crystal & case & method & remark & ¹⁷O C_Q [MHz] \\
\hline
glassy Ga2O3 & O atom (bonded to 3 Ga at 1.82 to 2.04 Å), pristine, quenched model 1 & r2SCAN with semicore states & such values missed their lab check; a learned potential made the glass & 4.81 \\